DFT results

* CaAs2O6 [P63/mcm, #193]: r2SCAN G 68 GPa, elastic modulus (E) 174 GPa
* Li2ZnBr4 [Pnma]: r2SCAN+rVV10 pressure dependence of the mean index of refraction d⟨n⟩/dP 38.64 10⁻³ per GPa, largest stress-optical coefficient 10.8 per TPa, highest AO figure of merit for longitudinal acoustic waves 33.67 10⁻¹⁵ s³/kg, maximum n⁷p²/(ρv) for Brillouin scattering 339.4 10⁻⁹ m² s/kg
* PtPdMgSb [F-43m, #216]: r2SCAN+rVV10 net spin moment 0.0 μB per atom
* TiVC2 [R-3m]: r2SCAN V/N 9 Å³/atom
* MoAs2Te2 [P3m1]: r2SCAN theoretical density 6.03 g/cm^3, energy above the lowest-energy combination of other phases -1 meV/atom, E_coh 3.36 eV atom⁻¹
* Bi8SiF6 [I4mm]: HSE06 calculated minimum direct band gap 0.51 eV
* CuNaRb3SiAs3 [P-6, #174]: HSE06 calculated minimum direct band gap 0.95 eV, calculated Eg (with SOC) 0.89 eV
* N2H8HfBr6 [Fm-3m, #225], element: N, hole: whole: r2SCAN, with a whole hole N K-edge E0 (first inflection, FCH) 405.2 eV, N K-edge first-peak energy with a full core hole 405.6 eV, absorption cross-section at the first N K-edge peak with a full core hole 10.336 Mb, photon energy of the most intense N 1s NEXAFS resonance with a full core hole 405.6 eV